r2SCAN on r2SCAN+rVV10 geometries run on bare Ru(0001), adsorbed product of the step MoO2Cl* → MoO2* + Cl* (earlier: MoO2Cl2 dissociates at its bond to Cl), coverage 0.99 per nm² (remark: the product may have lower forms) finished: work function with the adsorbate present = 5.60 eV